First-principles data

Task: estimate the LAK result for SnCuSc (P6$_3$mc).
Answer: DOS near E$_F$ (about ±0.2 eV) 0.165 states/eV per atom

Task: estimate the PBEsol result for CuBa$_2$O$_3$ (Immm) (uniaxially strained by +0.5% along [001]).
Answer: DOS near E$_F$ (about ±0.2 eV) 0.116 states/eV per atom, E$_{strain}$ 0.167 meV per atom and uniaxial normal stress (compression negative) 0.640 GPa

Q: What does LDA give for GaAgSc (P-6m2)?
A: The DOS near E$_F$ (about ±0.2 eV) is 0.702 states/eV per atom and the average Fermi velocity is 4.466 10⁵ m/s.

Q: What does r2SCAN+SOC give for Ni$_2$LaAs$_2$ (P-3m1) (at the lattice parameters of SrNi$_2$As$_2$)?
A: The DOS near E$_F$ (about ±0.2 eV) is 0.663 states/eV per atom.

Q: What does OFR2 give for SnInSb (P3m1) (+1.5% strain along the [0001] axis, no transverse cell relaxation)?
A: The DOS near E$_F$ (about ±0.2 eV) is 0.389 states/eV per atom, the average Fermi velocity is 8.796 10⁵ m/s, the E$_{strain}$ is 2.142 meV per atom and the uniaxial normal stress (compression negative) is 0.860 GPa.

Task: estimate the OFR2 result for Cu$_2$VZrGe$_4$ (P4mm).
Answer: DOS near E$_F$ (about ±0.2 eV) 0.263 states/eV per atom

Q: What does r2SCAN+SOC give for Ga$_2$ZnMgSr (I-4m2) (under biaxial strain of +0.75% in the (110) plane)?
A: The DOS near E$_F$ (about ±0.2 eV) is 0.405 states/eV per atom, the E$_{strain}$ is 0.780 meV per atom and the mean in-plane normal stress in the tension-positive convention is 0.766 GPa.

Task: estimate the HSE06 result for Cr$_2$Ti (Fd-3m) (uniaxially strained by +0.5% along [111]).
Answer: DOS near E$_F$ (about ±0.2 eV) 0.330 states/eV per atom, E$_{strain}$ 0.253 meV per atom and uniaxial normal stress (compression negative) 1.280 GPa

Task: estimate the HSEsol result for Sc2ZnAg (Fm-3m).
Answer: DOS near E$_F$ (about ±0.2 eV) 0.563 states/eV per atom and average Fermi velocity 6.097 10⁵ m/s

Task: estimate the HSE06 result for CoPd2In2 (P3m1).
Answer: DOS near E$_F$ (about ±0.2 eV) 0.363 states/eV per atom, near-E$_F$ spin polarization -6.81 % and largest atomic spin magnetic moment 2.036 Bohr magnetons

Task: estimate the r2SCAN result for BaCuGe3 (I4mm).
Answer: DOS near E$_F$ (about ±0.2 eV) 0.193 states/eV per atom, modulus of rigidity (Hill average) 38.45 GPa, E$_{VRH}$ 96.57 GPa, elastic modulus C$_{11}$ 103.5 GPa, elastic modulus C$_{12}$ 61.98 GPa and elastic modulus C$_{13}$ 38.76 GPa

Q: What does OFR2 give for NiRhSi$_4$ (R-3m)?
A: The DOS near E$_F$ (about ±0.2 eV) is 0.180 states/eV per atom.

Q: What does HSE06 give for In$_2$SbSe (P4/mmm) (at the lattice parameters of In$_2$SbTe)?
A: The DOS near E$_F$ (about ±0.2 eV) is 0.331 states/eV per atom and the average Fermi velocity is 9.369 10⁵ m/s.

Q: What does HISS give for W2MoSi6 (Fmmm)?
A: The DOS near E$_F$ (about ±0.2 eV) is 0.047 states/eV per atom.

Task: estimate the r2SCAN result for OsCeSi$_3$ (I4mm).
Answer: DOS near E$_F$ (about ±0.2 eV) 0.674 states/eV per atom

Q: What does MS0 give for GaAg$_2$CaGe (I4mm)?
A: The DOS near E$_F$ (about ±0.2 eV) is 0.395 states/eV per atom.

Q: What does AM05 give for InY4Ga3 (P4/mmm)?
A: The DOS near E$_F$ (about ±0.2 eV) is 0.469 states/eV per atom.

Task: estimate the LDA result for SnCu$_2$Ag (Amm2).
Answer: DOS near E$_F$ (about ±0.2 eV) 0.263 states/eV per atom

Q: What does PBEsol give for VRh (P4/mmm)?
A: The DOS near E$_F$ (about ±0.2 eV) is 1.067 states/eV per atom and the average Fermi velocity is 4.454 10⁵ m/s.

Q: What does r2SCAN give for AlGa$_2$N$_2$Sb (P3m1)?
A: The DOS near E$_F$ (about ±0.2 eV) is 0.172 states/eV per atom.

Q: What does r2SCAN+SOC give for HfNb2TiC4 (P2/m)?
A: The DOS near E$_F$ (about ±0.2 eV) is 0.305 states/eV per atom.

Task: estimate the PBEsol result for Pt2Mo-type Ni$_2$Mo (under biaxial strain of -4.5% in the (001) plane).
Answer: DOS near E$_F$ (about ±0.2 eV) 0.642 states/eV per atom, average Fermi velocity 4.081 10⁵ m/s, E$_{strain}$ 72.65 meV per atom and mean in-plane normal stress in the tension-positive convention -21.67 GPa

Q: What does optB86b-vdW give for Mn3Cu (Pm-3m) (on the lattice of Mn3Pt)?
A: The DOS near E$_F$ (about ±0.2 eV) is 1.842 states/eV per atom, the average Fermi velocity is 2.116 10⁵ m/s and the largest atomic spin magnetic moment is 0.000 Bohr magnetons.

Q: What does r2SCAN give for Al$_2$In$_2$PN$_3$ (P3m1)?
A: The DOS near E$_F$ (about ±0.2 eV) is 0.052 states/eV per atom.